RPBE predicts that oxygen diffusion along the CSL heterointerface of Mo(110) and N-terminated TiN(111) (matched at 14:13 surface cells, rotated by 0.8°, TiN strained by 0.2% and -2.7%) (remark: the same calculation in r2SCAN missed its lab check; an idealized interface) has an energy of substitutional O above the most favourable O configuration there of 0.18 eV and an interstitial oxygen energy relative to the most stable oxygen state there of 0.00 eV.